Calculated properties

thermal ALD of ScSi on Sc/Si-terminated ScSi(010) (axes c < a < b) from Sc(N(CH3)2)3, then Si3H8 (doses: 10 Pa for 2 s then 100 Pa for 10 s, with 5 s purges) was studied in a mean-field microkinetic model on rev-vdW-DF2 (worse than guessing on published processes) (remark: this model missed its lab check; the model has no silicide that is richer in Si; growth from the precursor alone may be false; the model has no sink for the precursor's carbon, so any that stays limits growth; saturation is unsure, as dense layers rebuild the surface; no growth of ScSi, with solid C favoured; that may be false, as this functional puts deposition too far uphill; not yet steady), where its net Sc growth per cycle at 400 °C equals 0.0086 atoms/nm². Within harmonic transition-state theory on optB88-vdW//rev-vdW-DF2, the reaction MoO2(acac)2* → MoO2(CH3C(O)CHC(CH2)O)(acac)* + H* on Mo(321) precovered with 7.8 O per nm² (1.67 nm² cell, acac: acetylacetonate) (remark: the same calculation in rev-vdW-DF2 missed its lab check on clean surfaces' barriers; may be too fast, as any rise to the separated fragments isn't counted) is found to have a log₁₀ of the forward rate constant kf (s⁻¹) at 200 °C of 4.6, a log₁₀ of the forward rate constant kf (s⁻¹) at 300 °C of 5.6, a log₁₀ of the forward rate constant kf (s⁻¹) at 400 °C of 6.4 and a log10 of the probability of reaction per impinging gas molecule at 300 °C, provided the layer does not block it of 0.0. Within PBEsol ΔSCF on r2SCAN geometries, Hf on Ga's site next to interstitial H in beta-Ga2O3 (space group C2/m) (charge 0, on the Ga site with 6 O at 1.94 to 2.07 Å, atom: O with 3 Ga at 1.87 to 1.88 Å, 2.3 Å from the defect) (remark: such values missed their lab check) is found to have an O 1s core-level shift relative to the same site in the perfect crystal of -0.44 eV and an O 1s core-level shift with respect to the site-averaged pristine bulk value of -0.33 eV. Mg on Hf's site next to Sn on Hf's site in monoclinic HfO2 (space group P21/c) (in its lowest form at each charge) was studied in HSE06 (remark: its two charges lie on unlike sites or axes; not checked against measurements), where its ε(0/-2) − E_VBM at ΔV/V = -1.5% (hydrostatic) equals 1.477 eV, its ε(0/-2) − E_VBM at ΔV/V = +1.5% (hydrostatic) equals 1.419 eV, its ε(0/-2) − E_VBM at -2% biaxial (001) strain equals 1.540 eV, its ε(0/-2) − E_VBM at +2% biaxial (001) strain equals 1.410 eV, its CTL (0/-2) referenced to the valence band edge at -1% strain, uniaxial loading along [100] equals 1.482 eV and its CTL (0/-2) referenced to the valence band edge at +1% strain, uniaxial loading along [100] equals 1.410 eV. one Ag adatom at the A step of Zr(0001), the step with a square microfacet was studied in transition-state theory on RPBE with PBEsol's prefactor (remark: the same calculation in r2SCAN+rVV10 missed its lab check on barriers; the slab's magnetism may be an artefact; the prefactor is assumed, and may be tenfold off), where its frequency per pathway of exchange descent at the step edge at 25 °C equals 21 s⁻¹, its frequency per pathway of exchange descent at the step edge at 100 °C equals 3200 s⁻¹, its frequency per pathway of exchange descent at the step edge at 250 °C equals 950000 s⁻¹ and its frequency per pathway of exchange descent at the step edge at 400 °C equals 2.2e+07 s⁻¹. Within rev-vdW-DF2//r2SCAN+rVV10, the reaction Ti* + 4 F* + HCOOH(g) → Ti vacancy + TiF3(HCOO)(g) + HF(g) at a top Ti atom (originally bonded to 4 O and 2 F) on anatase TiO₂(101) after fluorination to 10.3 F nm⁻² (lateral cell area of 1.16 nm²) (remark: r2SCAN+rVV10 missed its lab check on which materials etch) is found to have an overall reaction energy per atom removed of 3.34 eV. A C atom (in C10H9Co2O4; bonded to O and Co, and to 2 Ru and Al of the surface) of reacted dicobalt hexacarbonyl tert-butylacetylene (split into C10H9Co2O4 (on Al and Ru), 2 × CO (on Ru) and H (on Ru)) on clean RuAl(110) (adsorbate coverage of 1.00 per nm²) was studied in r2SCAN ΔSCF on r2SCAN+rVV10 geometries (remark: not checked against measurements; other products may be lower), where its core-level C 1s binding-energy shift (relative to C bonded to O and Co in gaseous CCTBA, a mean over 6 such atoms, after adding the adsorbate-free surface's work function) equals -3.10 eV, its initial-state part of the C 1s shift (relative to C bonded to O and Co in gaseous CCTBA, a mean over 6 such atoms, after adding the adsorbate-free surface's work function) equals -0.09 eV and its final-state (screening) part of the C 1s shift (relative to C bonded to O and Co in gaseous CCTBA, a mean over 6 such atoms, after adding the adsorbate-free surface's work function) equals -3.01 eV. The Al-Al pair (Al(Zr)–Al(Zr)) in baddeleyite (ZrO₂) (defect charge of -2) was studied in r2SCAN (remark: such values missed their lab check), where its O 1s initial-state CLS (binding-energy scale, perfect-crystal reference) of one atom at a distance of 3.0 Å from the defect centre equals -0.58 eV, its O 1s initial-state CLS (binding-energy scale, perfect-crystal reference) of one atom at a distance of 3.4 Å from the defect centre equals -1.03 eV, its initial-state O 1s core-level binding-energy shift relative to the perfect crystal (single atom 3.8 Å from the defect center, lower value of the 2 inequivalent sites at that distance) equals -0.65 eV, its initial-state O 1s core-level binding energy shift relative to the pristine crystal, averaged over 2 atoms at 3.8 Å from the defect center (higher value of 2 inequivalent site types at that distance) equals -0.49 eV and its O 1s initial-state CLS (binding-energy scale, perfect-crystal reference) of one atom at a distance of 4.5 Å from the defect centre equals -0.83 eV. Within HSE06 on r2SCAN geometries, a Zn atom (bonded to 4 O; to 5 O without the defect; 2.83 Å from the defect) at an O vacancy holding two H (charge +2; as one H on metal and a hydroxyl; the missing O was bonded to 2 Ga and 1 Zn; nearest metals Ga at 1.7 Å, Zn at 2.0 Å, Ga at 2.5 Å, Zn at 2.9 Å and Ga at 3.1 Å) in amorphous Ga-Zn-O with Ga:Zn = 2:1 (remark: such values missed their lab check; a learned potential made the glass; includes a lasting rearrangement of the glass) is found to have a ⁶⁷Zn C_Q of 24.4 MHz. The band of the Si-Si stretch of SiH3 bonded to Si (mixed with the motion of the slab's own bonds; one mode per cell) at the reacting site after the step Si2H6(g) → SiH3* + SiH3* (at the two atoms of one dimer (bare Si and bare C)) on Si(001)-(2×1):H surface (termination intact outside the sites involved) (lateral cell size 2.4 nm²) was studied in PBEsol (remark: not checked against measurements; the product may have lower forms; less sure, as it couples to atoms that were held; rough, from few k-points), where its IIR per cell (in-plane, x + y) equals 26 km/mol. The reaction O-H* + O-Sn(NMe2)3* → (O)2Sn(NMe2)2* + HNMe2 (later ligand exchange; following O-H* + Sn(NMe2)4 → O-Sn(NMe2)3* + HNMe2; the grafted Sn is bonded to one O of the surface) on hydroxylated cubic bixbyite In₂O₃(111) with 3.4 bridging OH groups per nm² (1.78 nm² slab cell) was studied in rev-vdW-DF2//r2SCAN+rVV10 (remark: r2SCAN+rVV10 missed its lab check on barriers; a higher saddle may lie on the way; the saddle covers only a later part of the step; the saddle covers only part of the step), where its barrier for the back reaction of the adsorbed products equals -0.01 eV. Within r2SCAN, O on N's site with added H near the interface of Si3N4 on the polar faces of GaN (distance from interface 1 3.9 Å, within GaN, (0001) Ga-face in contact with Si₃N₄) (remark: one site in one model; the same calculation in HSE06 missed its lab check) is found to have a +2/0 CTL relative to the GaN VBM of 1.53 eV. the gas-phase oxidative addition Ir(Me-amd)(CO) + H2 → IrH2(Me-amd)(CO) (Me-amd: N,N'-dimethylacetamidinate) was studied in CCSD(T)//ωB97X-D3(BJ) (remark: the same calculation in ωB97M-V missed its lab check on activation energies; a lower saddle may exist; its basis overbinds saddles with such heavy atoms, so the barrier is probably too low), where its relative enthalpy ΔH of the singlet TS in step 2 of 2 at 298 K (separated reactants as zero) equals -127.3 kJ/mol. Within DD-PBE0 on HSE06 geometries, the Al-Al pair (Al(Si)–Al(Si)) in 4H-SiC (space group P6₃mc) (4H polytype, charge 0, spin 1, on the quasi-cubic site of Si and the quasi-cubic site of Si, about Cs symmetry, nucleus: Al with 4 C at 1.96 to 2.00 Å, part of the defect, 1.99 Å from the atom with the most spin, mean of 2 alike) (remark: the ground state is unsure; probably depends on the cell's size; the isotropic part lacks core polarization) is found to have an isotropic ²⁷Al HFCC of -17.1 MHz and an axial part b of the aluminum-27 hyperfine interaction (A∥ = A_iso + 2b) of 2.87 MHz. Within r2SCAN ΔSCF on HSE06+D3(BJ) geometries, a Hf atom (bonded to 4 O at 1.94 to 2.16 Å, 1 H at 2.17 Å and 1 Se at 3.26 Å; bonded to the added H; 1.5 Å into the amorphous HfO2 from the interface) at an O vacancy with added H (charge +1; 1.9 Å into the amorphous HfO2 from the interface) in a stack of a-HfO₂/1L-WSe₂ heterostructure (remark: atoms' shifts narrowly missed their lab check; one small model of the interface; the frozen core made Hf's shifts 21% too large in test molecules) is found to have a Hf 4f BE shift vs. the same atom without the defect of 0.31 eV. A Ga atom (bonded to 4 O at 1.85 to 1.87 Å) in amorphous In-Ga-Zn oxide (In:Ga:Zn = 2:3:1) (defect-free, quenched sample 3) was studied in LAK on r2SCAN geometries (remark: such values missed their lab check; a learned potential made the glass), where its ⁷¹Ga C_Q equals 25.2 MHz. A P-on-Mg substitution (P(Mg)) in MgZn₃Se₄ (space group P-43m) (ordered alloy) was studied in HSE06, where its closest phosphorus–selenium distance, charge state +3 equals 2.25 Å, its Δr(P) from the lattice site, q = +3 equals 0.05 Å, its closest phosphorus–selenium distance, charge state +2 equals 2.38 Å, its Δr(P) from the lattice site, q = +2 equals 0.01 Å, its closest phosphorus–selenium distance, charge state +1 equals 2.50 Å and its Δr(P) from the lattice site, q = +1 equals 0.00 Å. Within B2GP-PLYP-D3(BJ)//ωB97X-D3(BJ), gaseous Ti(CF3)4 (name: tetrakis(trifluoromethyl)titanium) (remark: not checked against measurements; DFT may falsely share the charge between the ion's pieces) is found to have an adiabatic ionization potential (cation consists of loosely bound fragments) of 4.20 eV. Within HSE06, substitutional N on an O site near the amorphous Al₂O₃/amorphous InGaZnO₄ interface (interface 2, depth 6.6 Å into a-InGaZnO₄, CN(Ga) = 2, CN(In) = 1, CN(Zn) = 1) (remark: one site in one model; this method missed its lab check) is found to have an isotropic hyperfine coupling constant A_iso of the 14N nucleus with the most spin density, charge state +4 of 36.9 MHz. Ge replacing Al at a mixed edge–screw threading dislocation with an a+c Burgers vector in AlN (space group P6₃mc) (b = 1/3⟨11-23⟩, line direction [0001], slip plane (1-100), lowest-energy core found, one defect every 10.0 Å along the line) was studied in HSE06 on r2SCAN geometries (remark: the same calculation in r2SCAN missed its lab check in Si; may not be converged with the cell's size), where its binding energy to the dislocation (positive = attractive) at a Fermi level 1.35 eV above the VBM equals 0.51 eV and its binding energy to the dislocation (positive = attractive) at a Fermi level 4.15 eV above the VBM equals 2.81 eV. An O atom (neighbours Ga at 1.86 Å (which has 4 O), Ga at 1.88 Å (4 O), Ga at 1.89 Å (3 O); 3.09 Å from the defect) at an O vacancy with one H 3.6 Å away (charge 0; as H on metal; the missing O was bonded to 3 In and 1 Ga; the metals nearest to the vacant site are Zn at 1.7 Å, Ga at 1.8 Å, In at 2.5 Å, Zn at 2.9 Å and Zn at 3.5 Å) in a-In–Ga–Zn–O with cation ratio In:Ga:Zn = 3:1:2 was studied in r2SCAN (remark: a learned potential made the glass; this form is never the stable one in HSE06), where its spin-up minus spin-down s-electron count in the atomic PAW sphere equals 0.007 electrons and its p-orbital spin population in the atom's PAW sphere equals 0.043 electrons. ZrN (space group Fm-3m) (shear plane (111), shear direction [-1-12], remaining stresses zero) was studied in PBEsol (remark: past the first instability in r2SCAN), where its shear stress (true) at 21% applied shear strain equals 27.5 GPa, its shear stress (true) at 24.5% applied shear strain equals 27.8 GPa and its shear stress (true) at 28% applied shear strain equals 27.0 GPa. Within LAK on r2SCAN geometries, an O atom (bonded to 1 In and 3 Zn at 1.93 to 2.27 Å) in amorphous In-Zn-O with In:Zn = 2:1 (quenched sample no. 8, free of defects) (remark: such values missed their lab check; a learned potential made the glass; the sign means little, as η is near 1) is found to have a C_Q(¹⁷O) of 1.89 MHz. Within ωB97M-V/SMD//B3LYP-D4 with 12 explicit outer waters, the acid dissociation [Ba(C₂H₃O₂)(H₂O)₈]⁺ ⇌ [Ba(C₂H₃O₂)(OH)(H₂O)₅] + 2 H₂O + H⁺ in water (ligand, in any protonation state: acetate) (remark: this method missed its lab check; the method's mean absolute error on like measurements is 1.6 log units) is found to have a −log Ka at 25 °C of 14.7 and a ΔrG° at 25 °C of 83.9 kJ/mol. Within RPBE//r2SCAN+rVV10, the etch step (*O)SiF2(CH3) + HF(g) + NH3(g) → *OH + NH3(g) + SiF3(CH3)(g) (HF breaking the last Si-O back bond, with NH3 as the proton's relay) on SiO₂(101) surface in the α-cristobalite phase with a silanol number of 4.9 OH/nm² (single silanols) (periodic slab with a lateral area of 1.63 nm²) (remark: not checked against measurements) is found to have a net energy change from isolated reactants to isolated products of -0.33 eV, a reaction energy from separated reactants to separated products at the most favorable site found of -0.34 eV, a relative energy of the adsorbed product state (separated reactants = 0) of -0.61 eV and a total desorption energy of the two gaseous products of 0.28 eV. Within r2SCAN+rVV10 with PBEsol's Born charges and ε∞, perovskite KNbO3 ((111) film at -2% biaxial strain, space group R3m, pseudocubic axes a ≤ b ≤ c, single domain at 0 K and fixed strain) (remark: this method missed its lab check; the cell is polar, so this may be a frozen ferroelectric's response; r2SCAN+rVV10 missed a lab check of how strain shifts anatase's soft mode) is found to have an electric-field-induced polarisation at 1 MV/cm along the softer of the two film-normal directions of 3.69 μC cm⁻² and an ESD (1 MV/cm, field normal to film, softer sense) of 1.91 J/cm³. Within HSE06, N_i near the a-HfO₂/a-InGaZn₄O₇ interface (0.6 Å into the amorphous HfO2 from interface 2, bonded to 3 O at charge +5, bonded to 1 Hf + 1 In + 1 O + 1 Zn at charge -1, Fermi level at the VBM of amorphous InGaZn4O7, against N2 molecules) (remark: one site in one model; includes a wider rearrangement of the stack; not checked against measurements) is found to have a defect formation energy in charge state +1 of 1.36 eV and a defect formation energy in charge state 0 of 3.77 eV. Within r2SCAN, the recoil ejection of GeCl from the surface of Ge(100)-(2×1) with Cl-saturated dimers (1 Cl on each dimer Ge) (25° off-normal (outward) kick at a random open azimuth on the entire GeCl unit, its Ge 2.03 Å under the highest atom and 3-fold Ge-Ge bonded to the surface, 1.28 nm² surface cell at 0 K) (remark: this method missed its lab check on differences between elements' cohesive energies) is found to have a neutral GeCl removal energy at frozen geometry of 4.82 eV. Within r2SCAN, a Ga atom (bonded to 4 O; 3.89 Å from the defect) at an O vacancy with one H 2.4 Å away (charge -1; as H on metal; the missing O was bonded to 3 Ga; the metals nearest to the vacant site are Ga at 1.4 Å, Zn at 2.0 Å, Ga at 2.3 Å, Zn at 3.0 Å and Ga at 3.2 Å) in a-In–Ga–Zn–O with cation ratio In:Ga:Zn = 1:2:1 (remark: such values missed their lab check; a learned potential made the glass; metals trap two of the electrons, and in HSE06 such forms are almost never as stable as charge +1; the sign means little, as η is near 1) is found to have a ⁷¹Ga C_Q of -15.3 MHz and an asymmetry parameter of the nuclear quadrupole interaction of 0.99. Within PBE0-D3(BJ) on r2SCAN+rVV10 geometries, the reaction Ge-Ge + NH3 → Ge-NH2 + H-Ge of one molecule with one Ge-Ge bond in GeSe in the amorphous state (representative 2.6 Å Ge–Ge bond, attacked Ge with 3 Se + 1 Ge neighbours, leaving Ge with 2 Se + 1 Ge at 94° and 103° to the bond) (remark: barely checked against measurements; a learned potential made the glass; probably about 0.2 eV too low, to judge by coupled cluster on molecules; the attacked bond doesn't fully break) is found to have a saddle-point energy (isolated molecule + pristine glass taken as zero) of 2.40 eV. The reaction Fe* + 3 F* + 2 CH4(g) → Fe vacancy + FeF(CH3)2(g) + 2 HF(g) at a top Fe atom (originally bonded to 5 F) on FeF3(01-12) at its fivefold site (1.33 nm² cell) was studied in HSE06-D3(BJ)//r2SCAN+rVV10 (remark: r2SCAN+rVV10 missed its lab check on which materials etch), where its overall reaction energy per atom removed equals 6.85 eV. The reaction Si-O + H2 → Si-H + H-O of one molecule with one Si-O bond in amorphous ZrSiO4 (at one 1.61 Å bond picked for a low transition state, with the attacked Si bonded to 4 O, and the leaving O to 1 Si and 1 Zr at an angle of 126° to the bond) was studied in PBE0-D3(BJ) on r2SCAN+rVV10 geometries (remark: a learned potential made the glass), where its computed band gap at Γ of the host cell before the molecule is added equals 6.26 eV and its computed Γ-point band gap of the supercell in the pre-reaction complex equals 6.24 eV.